r²SCAN predicts that the point defect Co_Ir⁰ in IrRhCo2 (space group I-4m2) (supercell size: 36 atoms, reference: pure elements) has an E_form of -0.11 eV. r²SCAN predicts that the point defect N_i⁰ in Hf4ZrTiN6 (space group P3) (supercell size: 36 atoms, reference: pure elements) has an E_form of 2.77 eV. TM gives a neutral Te-on-Sb antisite (site 3 of 3) in Sb3AsTe3 (space group C2/m) (42-atom cell, from the pure elements) (remark: doubtful: it includes the strain energy of another functional's geometry) an E_form of 1.04 eV. HSE06 gives the point defect Hf_In⁰ (next to 4 Hf, 2 In and 6 Ti) in Hf2Ti4In3 (space group C2/m) (supercell size: 27 atoms, reference: pure elements) (remark: doubtful: it includes the strain energy of another functional's geometry) an E_form of 0.99 eV. PET-OMat-S (machine-learned potential) predicts that the point defect V_Al⁰ (site 4 of 5) in MoRuCoAl9 (space group P1) (supercell size: 36 atoms, reference: pure elements) has an E_form of 1.10 eV. r²SCAN gives the point defect N_i⁰ in MnPt7Ge2Bi2 (space group I4/mmm) (supercell size: 24 atoms, reference: pure elements) an E_form of 1.80 eV. optB88-vdW gives the point defect V_Si⁰ (next to 4 Sn) in Sn5Ge4Si3 (space group Pm) (supercell size: 24 atoms, reference: pure elements) (remark: doubtful) an E_form of 0.49 eV. MACE-MPA-0 (machine-learned potential) gives the point defect La_Mg⁰ in SrMgLaIn (space group F-43m) (supercell size: 32 atoms, reference: pure elements) an E_form of 0.89 eV. GGA-PBEsol gives a neutral Zr-on-Ti antisite (site 2 of 3) in Zr2Ti3NbN6 (space group Pm) (24-atom cell, from the pure elements) an E_form of 0.16 eV. r²SCAN predicts that a neutral W interstitial in CaWO4 (space group C2/c) (24-atom cell, from the pure elements) (remark: doubtful) has an E_form of 4.41 eV. HSE06 predicts that a neutral Pd vacancy in MoPd12 (space group Im-3) (26-atom cell, Pd-rich) (remark: doubtful: it includes the strain energy of another functional's geometry) has an E_form of 1.39 eV. TM predicts that a neutral H interstitial in SnPtS4 (space group P-3m1) (36-atom cell, from the pure elements) (remark: doubtful: it includes the strain energy of another functional's geometry) has an E_form of 0.89 eV. optB86b-vdW predicts that the point defect Se_Pb⁰ in ordered PbSe0.5Te0.5 (space group I4_1/amd) (supercell size: 32 atoms, reference: pure elements) (remark: doubtful: it includes the strain energy of another functional's geometry) has an E_form of 2.04 eV. r²SCAN predicts that the point defect V_Hf⁰ in HfNbNiSi2 (space group C2/m) (supercell size: 30 atoms, reference: pure elements) has an E_form of 3.57 eV. PET-OMat-S (machine-learned potential) gives the point defect V_Zn⁰ in SnZnSeTe (space group Cm) (supercell size: 36 atoms, reference: pure elements) (remark: doubtful: it includes the strain energy of another functional's geometry) an E_form of 0.96 eV. GGA-PBEsol predicts that a neutral Pt vacancy (next to 7 Ni and 5 Pt) in Pt7Ni5 (space group P2/m) (24-atom cell, Pt-rich) (remark: doubtful: it relaxed to a cell whose proportions differ from the given one's by over 8%) has an E_form of 1.64 eV. HSE06 predicts that the point defect V_Hf⁰ (8-fold site) in Hf2Te3 (space group R-3) (in the tellurium-rich limit, using a cell of 30 atoms) (remark: doubtful: it includes the strain energy of another functional's geometry) has an E_form of -2.27 eV. vdW-DF3-opt1 predicts that the point defect V_Pd⁰ (site 3 of 4) in Mg2MoPd9 (space group P4/mmm) (supercell size: 48 atoms, reference: pure elements) (remark: doubtful: it includes the strain energy of another functional's geometry) has an E_form of 1.64 eV. r²SCAN predicts that the point defect V_Se⁰ (site 1 of 2) in ordered ScTe0.25Se0.75 (space group Pmmm) (supercell size: 32 atoms, reference: pure elements) has an E_form of 4.06 eV. r2SCAN+rVV10 predicts that the point defect V_C⁰ (next to 1 C) in YC2 (space group C2/m) (in the yttrium-rich limit, using a cell of 24 atoms) has an E_form of 0.37 eV. GGA-PBEsol gives the point defect O_i⁰ in SrZn3Ga2 (space group P6/mmm) (supercell size: 36 atoms, reference: pure elements) an E_form of -2.77 eV. r2SCAN+SOC predicts that the point defect V_Au⁰ in Y2Au2In (space group P4/mbm) (supercell size: 30 atoms, reference: pure elements) has an E_form of 1.82 eV. LDA gives the point defect In_Ga⁰ (site 3 of 3) in InGaSeTe (space group P3m1) (supercell size: 36 atoms, reference: pure elements) (remark: doubtful: it includes the strain energy of another functional's geometry) an E_form of -0.20 eV. HSE06 predicts that a neutral Sn-on-Se antisite in Sn4SeTe3 (space group P2/c) (32-atom cell, from the pure elements) (remark: doubtful: it includes the strain energy of another functional's geometry) has an E_form of 1.48 eV. GGA-PBEsol predicts that the point defect S_i⁰ in ordered Mg0.375Zn0.625S (space group P3m1) (supercell size: 48 atoms, reference: pure elements) has an E_form of 1.48 eV. LDA predicts that the point defect V_Ga⁰ (site 3 of 3) in InGa5P6 (space group P2) (supercell size: 24 atoms, reference: pure elements) has an E_form of 4.07 eV. rVV10 gives a neutral W vacancy (site 1 of 2) in VW2TaS8 (space group P3m1) (36-atom cell, from the pure elements) an E_form of 5.01 eV. PET-OMat-S (machine-learned potential) gives the point defect P_i⁰ in InGaAl2P4 (space group I-4) (supercell size: 32 atoms, reference: pure elements) an E_form of 3.09 eV. LDA gives the point defect V_Y⁰ in YSc2N (space group R-3m) (supercell size: 36 atoms, reference: pure elements) (remark: doubtful: it includes the strain energy of another functional's geometry) an E_form of 1.32 eV. r²SCAN predicts that the point defect Mg_Be⁰ in MgBeSi2As4 (space group I-4) (supercell size: 64 atoms, reference: pure elements) has an E_form of -0.59 eV. GGA-PBEsol gives the point defect V_Ni⁰ (site 3 of 3) in Ni5Zn4In (space group P4/mmm) (supercell size: 40 atoms, reference: pure elements) an E_form of 0.48 eV. HSE06+D3(BJ) gives the point defect Bi_i⁰ in Bi3Sb3Se2Te7 (space group P1) (supercell size: 30 atoms, reference: pure elements) (remark: doubtful: it includes the strain energy of another functional's geometry) an E_form of 1.12 eV.